Calculated properties

Compound	Symmetry	System	Theory	Remark	Result
gaseous BiBr	-	name: bismuth monobromide	ωB97M-V without VV10//ωB97X-D3(BJ)	-	permanent dipole moment (PDM) 2.76 D
the reaction cyclo[C(CH(CH3)2)CH2CH2CH(CH3)CH2CH2]* → cyclo[C(CH(CH3)2)CH2CH2CH(CH3)CH2CH]* + H* on Ru(0001)	-	-	RPBE//rev-vdW-DF2	not checked against measurements	ΔE of reaction with adsorbates at infinite separation -0.72 eV
Ru(EtCp)2 adsorbed on Mo(110), with half a layer of O in threefold hollows (2×1)	-	intact molecule, surface coverage 0.89 nm^-2	vdW-DF2	not checked against measurements	binding energy to the surface (negative if bound) -0.80 eV
Ga-Zn-O in the amorphous phase (Ga:Zn at. ratio 5:1)	-	Ga atom (neighbours O at 1.78, 1.84 and 1.85 Å; H at 1.61 Å; nearest metal Ga at 2.80 Å; 1.61 Å from the defect) at an O vacancy holding two H (charge 0; as two H on metals; the missing O was bonded to 3 Ga; nearest metals Ga at 1.6 Å, Ga at 2.0 Å, Ga at 2.1 Å, Ga at 3.5 Å and Ga at 3.5 Å)	r2SCAN ΔSCF	not checked against measurements; a learned potential made the glass	Ga 2p core-level binding energy shift relative to the Ga average in the defect-free film 0.14 eV
the gas-phase ion-pair formation e⁻ + Hf(NMe2)2(OEt) → Hf(NMe2)2⁺ + OEt⁻ + e⁻	-	-	PBE0-D3(BJ)//ωB97X-D3(BJ)	not checked against measurements	thermochemical reaction threshold ΔE(0 K) 9.04 eV
Si–Si bond cleavage in the silicon cluster model SiH₃-SiH₃ by HF₂⁻ in aqueous solution	-	3 additional explicit water molecules, 1 M etchant, associative mechanism	r2SCAN-D4/SMD//B3LYP-D4	this method missed its lab check; in ωB97M-V/SMD it lies below a neighboring minimum, so is no barrier from that side	G_rel of TS3 (Si–F formation + H transfer, 25 °C, zero at isolated reactants) 88.2 kJ/mol; Gibbs energy ΔG of the 2-fold H-transfer transition state TS4 referenced to the separate reactants at 25 °C 77.8 kJ/mol
Si vacancy near the interface of nitrided SiO2 on 4H-SiC(11-20)	-	site 2.2 Å into 4H-SiC from slab interface 1	HISS	one site in one model; a metastable level in HSE06; a broken-symmetry spin state; the same calculation in HSE06 missed its lab check	-1/-2 trap level above the valence band edge of 4H-SiC 2.76 eV
TiO₂:Y (rutile, 2 Y_Ti + 1 V_O in 24 f.u.)	-	most stable configuration found, cell and ions fully relaxed, P1 symmetry, ideal rutile axes (a ≤ b)	GGA-PBEsol	not checked against measurements; the rutile cell can't hold a distortion that may lower it; undoped rutile TiO2 comes out much too soft; includes local shifts around the defects	mean Ti polar displacement ⟨u_a⟩ 0.023 Å; average polar displacement of Ti along b 0.032 Å; average Ti polar off-centering along c 0.010 Å
non-crystalline HfO₂ with 6.7 surface OH groups per square nanometer	-	HfCl4 adsorbed on a full inhibitor layer of 3-hexyne (bound by hexyne + H* → C6H11*; 2.5 per nm²), less one molecule per cell,, cell footprint 1.19 nm²	r2SCAN+rVV10	one patch of a glass that a learned potential made	nearest-neighbor distance from the molecule's Hf to surface O 2.21 Å; Δz of the precursor's Hf from the undisturbed layer's top heavy atom, positive above it -3.2 Å; q_Bader of the adsorbed molecule -0.14 e
a-MoO₃ (4.1 OH/nm², model of Mo native oxide) vs. a-SiO₂ (4.1 OH/nm²)	-	initial uptake of tricarbonyl(trimethylenemethane)ruthenium after the inhibitor acetic acid (100 Pa; a layer with a one-molecule gap in each cell wherever it stays), 10 Pa precursor partial pressure	transition-state theory on rev-vdW-DF2//r2SCAN+rVV10 (no better than guessing on published processes)	this method missed its lab check on sticking probabilities; first steps on ideal surfaces, not a film's selectivity; one patch of a glass that a learned potential made; the limits are for a further step that takes 1 s or no time; the reference surface relaxed to a lower form; the slab has a lower form; this approach missed its lab check on selectivity; uptake on oxidised Mo is rough	lower bound on log10 of the oxidized Mo:SiO₂ uptake-rate ratio at 150 °C 1.4; upper limit of log10 of the uptake rate on oxidized Mo over that on SiO₂ at 150 °C 4.8
the reaction CHCHCHCC* → CHCHCH* + C2* on Al-terminated θ-CuAl2(001)	-	-	RPBE//rev-vdW-DF2	not checked against measurements	ΔE of reaction with adsorbates at infinite separation 0.16 eV
gas-phase dissociative electron attachment e⁻ + toluene → CH2Ph + H⁻	-	-	r2SCAN-D4//ωB97X-D3(BJ)	not checked against measurements	thermochemical reaction threshold ΔE(0 K) 2.90 eV
Ni_Te point defect in suspended monolayer 2H-MoTe₂	-	-	rev-vdW-DF2	such values missed their lab check	(1+/0) donor level above the valence band -0.18 eV; (1+/0) donor level below the conduction band 1.29 eV; ε(+1/0) − E_vac -5.26 eV; (0/1−) acceptor level above the valence band 1.02 eV; (0/1−) acceptor level below the conduction band 0.09 eV; ε(0/-1) − E_vac -4.06 eV
gas-phase dissociation Zn(OEt)2⁺ → Zn(OEt) + OEt⁺ (rearranged)	-	-	ωB97M-V//ωB97X-D3(BJ)	not checked against measurements	dissociation energy at 0 K 0.66 eV
bare AlN(101̄0)	-	reaction In (adatom) + Al (top layer) → In (top layer) + Al (adatom) (incorporation of an adatom), cell cross-section 1.23 nm² parallel to the surface	rev-vdW-DF2//r2SCAN+rVV10	not checked against measurements; includes a rearrangement of the surface	incorporation energy E_inc, negative for favourable incorporation 2.12 eV
the gas-phase dissociation YMeCl2 → YMeCl + Cl	-	-	r2SCAN-D4//ωB97X-D3(BJ)	not checked against measurements	bond dissociation energy D_0 5.32 eV
wurtzite AlN with Sc on 41.7% of the cation sites, with the dopants filling whole columns along c	-	stress-free, Al28Sc20N48 cell, single domain	HSE06 hybrid DFT	-	piezoelectric coefficient e33 2.98 C/m²; piezoelectric coefficient e31 -0.80 C/m²; piezoelectric coefficient e15 -0.21 C/m²; e31,f -3.04 C/m²
coherently strained Ni film on bare MgO(100)	-	-	rev-vdW-DF2	the same calculation in r2SCAN+rVV10 missed its lab check on wetting; the program warned about an electronic state	E_b(1 ML) = (E_slab + N E_atom − E_ML/slab)/N 2.78 eV
wurtzite AlN co-doped with Mg (16.7% of cation sites) and Ta (8.33% of cation sites)	-	(0001)-oriented film at -3% biaxial strain, single Al₃₆Mg₈Ta₄N₄₈ special quasirandom structure, lowest unconstrained polarization-switching path found for 48 formula units	DFT-LDA	not checked against measurements	energy barrier for polarization reversal 94.5 meV per formula unit
wurtzite AlN co-doped with Mg (16.7% of cation sites) and Si (16.7% of cation sites)	-	(0001) film, -3% epitaxial strain, one Al₃₂Mg₈Si₈N₄₈ SQS supercell, single-domain state	DFT-LDA	not checked against measurements	elastic constant C11 418 GPa; elastic constant C12 180 GPa; elastic constant C13 116 GPa; elastic constant C33 420 GPa; elastic constant C44 93 GPa
orthorhombic TiSi	Pnma	V_Ti-V_Si divacancy	r2SCAN meta-GGA	this method missed its lab check on diffusion in compounds; uses lower magnetic states in which it wasn't relaxed	energy barrier for migration in the a direction, E_m 2.07 eV; diffusion activation energy Q along the a axis, defect formation plus migration, stoichiometric composition at 300 °C 5.80 eV; migration energy E_m (∥ b) 1.41 eV; b-axis diffusion activation energy, E_f + E_m, stoichiometric crystal at 300 °C 5.15 eV; migration barrier along c 2.07 eV; Q∥c (formation plus migration), stoichiometric crystal at 300 °C 5.80 eV
gas-phase protolysis Mo(CH2CHCH2)Cp(CO)2 + HI → MoCpI(CO)2 + CH3CHCH2	-	-	r2SCAN-D4//ωB97X-D3(BJ)	the same calculation in ωB97M-V missed its lab check on transition metals' reaction enthalpies	H(products) − H(reactants) at 298 K 0.1 kJ/mol
splitting of chemisorbed CH₃CH₂CH₂CH₂ into adsorbed CH₃CH₂CH₂CH and a hydrogen adatom on Si-terminated WSi₂(112) with the tetragonal structure	-	-	rev-vdW-DF2	not checked against measurements	ΔE of reaction with adsorbates at infinite separation 0.41 eV
the reaction Al(N(CH3)2)* + H* → Al* + HN(CH3)2* on Al/Sc-terminated Al3Sc(111)	-	-	r2SCAN+rVV10//rev-vdW-DF2	the same calculation in rev-vdW-DF2 missed its lab check; the saddle is only one stage's, and another may be higher; a lower path, on which other bonds change too, may exist; DFT didn't follow the whole path	barrier height from the separately adsorbed reactants 1.57 eV
zinc-blende AlAs	F4̄3m	copper in an interstitial position (Cuᵢ), +1 charge state, 1 × 10²⁰ defects per cm³, excluding phonon scattering by free carriers	PBEsol (partly with r2SCAN force constants) + T-matrix and Boltzmann transport	the same calculation in r2SCAN missed its lab check on dopants that give free carriers; the defect's scattering is probably a little low	phonon thermal conductivity at 300 K including only the defect's force-constant perturbation and not its mass 45.9 W/m-K
hydroxylated monoclinic ZrO2(-111), with 4.5 bridging OH per nm²	-	O atom (in C2H3O2; bonded to C; accepting 2 H bonds from O) of reacted acetic acid (split into C2H3O2 (on Zr) and H (on O)), coverage 0.75 per nm²	r2SCAN ΔSCF on r2SCAN+rVV10 geometries	its lab check passed, but had no case like this; other products may be lower	O 1s core-level binding energy (CLBE, from the surface's pre-adsorption vacuum level, aligned to one measured peak) 536.46 eV; ΔBE(O 1s) vs. the substrate peak 1.80 eV; initial-state contribution to the O 1s core-level shift relative to the substrate peak 0.55 eV; ΔBE_final(O 1s) vs. substrate peak 1.25 eV
gas-phase reaction ZrCl4(PH3) → ZrCl4 + PH3	-	-	r2SCAN-D4//PBE0-D3(BJ)	not checked against measurements	enthalpy of bond dissociation at 298 K 38.9 kJ/mol
AlN(10-10), with one NH2 on each top Al and one H on each top N	-	surface Al atom (bonded to 4 N; 2.7 Å below the surface's top heavy atom; one of 6 alike)	r2SCAN ΔSCF on r2SCAN+rVV10 geometries	its lab check passed, but had no case like this; its calibration, in a metal, may not carry over	vacuum-referenced Al 2p3/2 core-level binding energy calibrated against one experimental peak 77.59 eV
H-capped silicon (100)-(2×1) surface, one H on each atom of the dimers	-	reaction BCl3 → BCl2* + Cl* (opening one of the surface's Si-Si bonds), 1.18 nm² slab cell, gas phase at 10 Pa	transition-state theory on ωB97M-V//r2SCAN+rVV10	r2SCAN+rVV10 missed its lab check on sticking probabilities; with estimated vibrations	common logarithm of the net per-site reaction rate in s⁻¹ at 150 °C, competition from other reactions ignored -20.9; common logarithm of the net per-site reaction rate in s⁻¹ at 250 °C, competition from other reactions ignored -16.9; common logarithm of the net per-site reaction rate in s⁻¹ at 350 °C, competition from other reactions ignored -14.1; common logarithm of the net per-site reaction rate in s⁻¹ at 450 °C, competition from other reactions ignored -12.1
the gas-phase insertion MoO2Br2 + SiF2 → MoO2(SiBrF2)Br	-	-	PW6B95-D3(BJ)//ωB97X-D3(BJ)	the same calculation in ωB97M-V missed its lab check on activation energies; a lower saddle may exist; part of the path wasn't followed, so the barrier may be higher	singlet TS enthalpy at 298 K with respect to the isolated reactants -0.3 kJ/mol
In-Zn-O in the amorphous phase (In:Zn at. ratio 1:3)	-	O atom (bonded to 4 Zn; 2.03 Å from the defect) at interstitial H (charge -1; as a hydroxyl; nearest metals Zn at 2.3 Å, Zn at 2.5 Å, Zn at 2.6 Å, In at 2.7 Å and Zn at 3.0 Å)	r2SCAN meta-GGA	such values missed their lab check; a learned potential made the glass; it may ionize in a larger cell; metals trap two of the electrons, and in HSE06 such forms are almost never as stable as charge +1	C_Q(¹⁷O) -2.41 MHz; quadrupolar asymmetry parameter η_Q 0.69
the reaction acac* + CH3OH* → Hacac* + CH3O* on Rh(211)	-	Hacac: acetylacetone (enol), acac: acetylacetonate	harmonic transition-state theory on optB88-vdW//rev-vdW-DF2	the same calculation in rev-vdW-DF2 missed its lab check on barriers	log10 of the forward rate constant in s⁻¹ at 200 °C, per site at unit coverages 9.2; log10 of the forward rate constant in s⁻¹ at 300 °C, per site at unit coverages 9.6; log10 of the forward rate constant in s⁻¹ at 400 °C, per site at unit coverages 9.9; log₁₀(k_−1/s⁻¹), reverse step, per site with θ = 1 for each reacting adsorbate, T = 300 °C 8.7